According to DFT-PBEsol, the (001) surface plane of CaMgIn (Pnma) (film thickness 4.4 Å) has a surface energy per unit area of 0.79 J/m2.
According to r2SCAN+rVV10, the (100) surface of YNbSn (P4/nmm) (4.2 Å film) has a surface energy per unit area of 1.72 J/m2.
According to hybrid DFT (HSE06), the (110) surface plane of Zr<sub>5</sub>VRu<sub>4</sub> (P4/mmm) (film thickness 4.6 Å) (remark: not the ground state; doubtful: it includes the strain energy of another functional's geometry) has a surface energy per unit area of 2.06 J/m2.
At the DFT-PBEsol level, the (010) surface of Ca2Cu2Ga (C2/c) (5.6 Å film) shows a surface energy per unit area of 0.90 J/m2.
At the DFT-PBEsol level, the (10-10) surface plane of MnHfF<sub>6</sub> (R-3) (film thickness 8.3 Å) shows a surface energy per unit area of 0.55 J/m2.
At the hybrid DFT (HSE06) level, the (10-10) surface plane of D019 Fe<sub>3</sub>Ge (P6<sub>3</sub>/mmc) (film thickness 13.1 Å) (remark: doubtful: it includes the strain energy of another functional's geometry) shows a surface energy per unit area of 1.32 J/m2.
At the r2SCAN+SOC level, the (100) surface plane of ordered Sr<sub>0.5</sub>Ca<sub>0.5</sub>Si<sub>2</sub> (I-4m2) (film thickness 4.3 Å) (remark: doubtful: it includes the strain energy of another functional's geometry) shows a surface energy per unit area of 0.91 J/m2.
At the PET-MAD-S 1.6 (machine-learned potential) level, the (110) surface plane of Pd<sub>8</sub>Au<sub>2</sub>Te (C2/m) (film thickness 7.8 Å) shows a surface energy per unit area of 1.47 J/m2.
At the PET-MAD-S 1.6 (machine-learned potential) level, the (010) surface plane of Ca<sub>2</sub>AuGe<sub>2</sub> (C2/m) (film thickness 4.4 Å) shows a surface energy per unit area of 0.96 J/m2.
At the DFT (r2SCAN) level, the (110) surface of ZrGe (Pnma) (6.8 Å film) shows a surface energy per unit area of 1.53 J/m2.
At the hybrid DFT (HSE06) level, the (010) surface plane of BiAlTe<sub>3</sub> (P2<sub>1</sub>/m) (film thickness 12.4 Å) (remark: doubtful: it includes the strain energy of another functional's geometry) shows a surface energy per unit area of 0.16 J/m2.
In experiments on Cu0.6Au0.4 (alloy), the mean surface energy is 0.93 J/m² (1123 K). At the DFT-PBEsol level, the (001) surface plane of Au<sub>2</sub>Cu<sub>3</sub> (Immm) (film thickness 14.6 Å) shows a surface energy per unit area of 1.20 J/m2.
According to PET-OMat-S (machine-learned potential), the (110) surface of Ti3Se4 (C2/m) (13.3 Å film) has a surface energy per unit area of 0.66 J/m2.
According to DFT-PBEsol, the (001) surface plane of filled beta-Mn-type Mo<sub>3</sub>Pt<sub>2</sub>N (film thickness 5.1 Å) has a surface energy per unit area of 3.05 J/m2.
According to DFT-PBEsol, the (10-10) surface plane of Ti<sub>2</sub>Co<sub>3</sub>Ga (P-3m1) (film thickness 7.1 Å) has a surface energy per unit area of 2.51 J/m2.
According to PET-OMat-S (machine-learned potential), the (100) surface plane of Zr<sub>2</sub>Co<sub>2</sub>Al (P4/mbm) (film thickness 13.7 Å) has a surface energy per unit area of 1.78 J/m2.